r²SCAN+rVV10 run on CoCp2 adsorbed on Mo(110), with half a layer of O in threefold hollows (2×1), molecularly adsorbed at 0.89 per nm² (remark: not checked against measurements) finished: adsorption energy (negative if bound) = -1.36 eV
transition-state theory on rev-vdW-DF2//r²SCAN+rVV10 run on bare Ru(0001), reaction Ru(C6H6)(chd) → C12H13Ru* + H* (by C-H scission; Ru(C6H6)(chd) = (benzene)(1,3-cyclohexadiene)ruthenium) at a full inhibitor layer of (dimethylamino)trimethylsilane (bound by SiMe3(NMe2) → SiC5H14N* + ½ H2; 1.9 per nm²), 1.57 nm² cell, gas at 10 Pa (remark: not checked against measurements; the inhibitors move aside, over an unknown barrier; with estimated vibrations) finished: log k (base 10, k in s⁻¹) for the surface reaction from the adsorbed state at 250 °C = 10.9, log10(k_−1/s⁻¹) for the reverse step at 250 °C = 7.3, log10 of the reaction probability per surface collision at 250 °C = -2.9
scalar-relativistic CCSD(T) run on isolated neutral Pd–Sn atom pair, lowest-lying state found, measured from the free-atom dissociation limit (remark: not checked against measurements) finished: potential energy of interaction with the atoms 0.7 Å apart = 1068.8 eV, potential energy of interaction with the atoms 0.8 Å apart = 638.3 eV, potential energy of interaction with the atoms 0.9 Å apart = 401.1 eV, potential energy of interaction with the atoms 1 Å apart = 258.4 eV, potential energy of interaction with the atoms 1.1 Å apart = 168.4 eV, potential energy of interaction with the atoms 1.2 Å apart = 109.2 eV
PBE0-D3(BJ) run on gas-phase reaction Mg(iPr)2 → MgH(iPr) + propene finished: transition-state imaginary wavenumber (magnitude) = 811 cm-1, breaking C-H bond length in the transition state = 1.656 angstrom, breaking Mg-C bond length in the transition state = 2.237 angstrom, d_TS(Mg-H), forming bond = 1.804 angstrom
r²SCAN+rVV10//rev-vdW-DF2 run on reaction Ir(acac)3* + O* → Ir(acac)2* + CH3C(O)2CHC(CH3)O* on Ir(111), acac: acetylacetonate (remark: the same calculation in rev-vdW-DF2 missed its lab check; the path may rise further; the barrier may be far too high, as the path may not begin at the reactant's lowest pose; only an estimate, as no saddle converged) finished: barrier height from the separately adsorbed reactants = 2.02 eV
LAK + Boltzmann transport with a constant relaxation time run on Hf9Ni11 in I4/m, r2SCAN-relaxed structure (remark: the same calculation in r2SCAN missed its lab check on Hall coefficients for a constant mean free path) finished: ordinary Hall effect (OHE) coefficient in a weak a-axis magnetic field at 295 K (negative for electrons) = 0.083 ×10⁻¹⁰ m³/C, low-field ordinary Hall coeff. (295 K, B ∥ c, n-type negative) = 9.72 ×10⁻¹⁰ m³/C, orientation-averaged normal Hall coefficient at 295 K (low field, negative for n-type conduction) = 3.29 ×10⁻¹⁰ m³/C
DFT-r2SCAN run on CuAl2 in I4/mcm, dissolved Ni, rich limits set by the pure elements or spontaneous vacancies, ignoring other compounds (remark: this method missed its lab check) finished: activation energy for Al-vacancy-mediated diffusion at equilibrium under Cu-rich conditions, referenced to the most stable site = 2.74 eV, Q (V_Al mechanism, equilibrium, Al-rich, from the most stable site) = 3.69 eV
PBEsol ΔSCF on r²SCAN+rVV10 geometries run on pristine tungsten (110) substrate, C atom (in C5MoO5; bonded to O and Mo, and to 3 W of the surface; C-O 1.31 Å, C-Mo 2.17 Å, C-surface W 2.20 to 2.32 Å) of the adsorbed product of the step Mo(CO)6 → Mo(CO)5* + CO*, areal coverage of 0.88 per square nanometer (remark: its lab check passed, but had no case like this; the product may have lower forms) finished: C 1s XPS peak position on a Fermi-referenced binding-energy scale calibrated with one measured line = 284.85 eV
DFT-PBEsol run on Pt in Fm-3m, unsupported (111) film with a thickness of 2.94 nm, made, conduction along [10-1] at 300 K, 13 atomic planes thick (remark: not checked against measurements) finished: ballistic conductance per unit width at E − E_F = -0.2 eV = 71.6 G₀/nm, ballistic conductance per unit width at E − E_F = -0.1 eV = 74.1 G₀/nm, ballistic conductance per unit width at E − E_F = +0.1 eV = 59.7 G₀/nm, ballistic conductance per unit width at E − E_F = +0.2 eV = 51.6 G₀/nm
PBE0-D3(BJ)//ωB97X-D3(BJ) run on the gas-phase dissociative ionization e⁻ + SnBrI3 → SnBrI2 + I⁺ + 2 e⁻ (remark: not checked against measurements) finished: thermochemical threshold at 0 K = 12.64 eV
r²SCAN+rVV10 run on 4-atom Ni nucleus on an Al(111) substrate, adsorption only, no surface reaction (remark: this method missed its lab check; a larger cell may hold a lower, longer shape; rests on an intact structure that is metastable against reacting with the surface) finished: energy of the heaped or upright form less the flat-lying form = 1.01 eV
PBE0-D3(BJ)//ωB97X-D3(BJ) run on gaseous [InF3]2, name: indium trifluoride dimer (remark: not checked against measurements) finished: vertical ionization potential = 13.23 eV, adiabatic IE with rearrangement upon ionization = 11.88 eV, electron affinity at the fixed neutral geometry = 2.04 eV, AEA with rearrangement upon electron attachment = 3.01 eV, VDE of the rearranged anion = 4.87 eV